Calculated properties

- methyl-functionalized amorphous SiO2 (model of SiOCH) with 2.8 Si-CH3/nm² and 1.4 OH/nm², bis(ethylcyclopentadienyl)ruthenium adsorbed on a full inhibitor layer of (tert-butyl)(dimethylamino)dimethylsilane (bound by SiMe2(tBu)(NMe2) + H* → SiC6H15* + C2H7N; 0.7 per nm²), 1.45 nm² cell: r²SCAN+rVV10 (remark: not checked against measurements; one patch of a glass that a learned potential made; the slab may have a lower form) adsorption energy of the intact molecule, negative when bound -0.81 eV
- W native oxide, modeled as a-WO3 with 4.1 OH/nm², bis(ethylcyclopentadienyl)ruthenium adsorbed on a full inhibitor layer of butylphosphonic acid (bound by BuPO3H2 + OH* → PC4H10O3* + H2O; 1.4 per nm²), 1.46 nm² cell: r²SCAN+rVV10 (remark: not checked against measurements; its electronic state is in doubt; one patch of a glass that a learned potential made) adsorption energy of the intact molecule, negative when bound -0.95 eV
- clean Ru(0001), bis(ethylcyclopentadienyl)ruthenium adsorbed on a full inhibitor layer of 2,2,6,6-tetramethyl-3,5-heptanedione (enol) (bound by Hthd → C11H19O2* + ½ H2; 1.9 per nm²), less one molecule per cell,, 1.57 nm² cell: optB88-vdW//r²SCAN+rVV10 (remark: not checked against measurements; the inhibitors move aside, over an unknown barrier) adsorption energy of the intact molecule, negative when bound -1.21 eV
- a-HfO2 with a surface OH coverage of 6.7 per nm², HfCl4 adsorbed on a full inhibitor layer of hexanethiol (bound by HexSH + OH* → C6H13S* + H2O; 4.2 per nm²), 1.19 nm² cell: optB88-vdW//r²SCAN+rVV10 (remark: not checked against measurements; includes a rearrangement of the surface; one patch of a glass that a learned potential made; the adsorbed precursor has a lower state, perhaps behind a barrier) adsorption energy of the intact molecule, negative when bound -0.65 eV
- clean W(110), (cyclopentadienyl)tris(dimethylamido)hafnium adsorbed on a full inhibitor layer of ethanol (bound by EtOH → C2H5O* + ½ H2; 6.7 per nm²), 1.48 nm² cell: r²SCAN+rVV10 (remark: not checked against measurements) adsorption energy of the intact molecule, negative when bound -0.77 eV
- a-Al2O3 with a surface OH coverage of 7.2 per nm², tricarbonyl(cycloheptatriene)molybdenum adsorbed on a full inhibitor layer of (dimethylamino)trimethylsilane (bound by SiMe3(NMe2) + H* → SiC3H9* + C2H7N; 2.7 per nm²), 1.11 nm² cell: HSE06-D3(BJ)//r²SCAN+rVV10 (remark: not checked against measurements; one patch of a glass that a learned potential made; the slab has a lower form) adsorption energy of the intact molecule, negative when bound -0.87 eV
- H-terminated Ge(100)-(2×1), one H per surface dimer atom, PH3 adsorbed, 1.28 nm² cell: HSE06-D3(BJ)//r²SCAN+rVV10 (remark: not checked against measurements) adsorption energy of the intact molecule, negative when bound -0.33 eV
- clean Mo(110), trimethylindium adsorbed, 1.12 nm² cell: RPBE//r²SCAN+rVV10 (remark: not checked against measurements) adsorption energy of the intact molecule, negative when bound 0.38 eV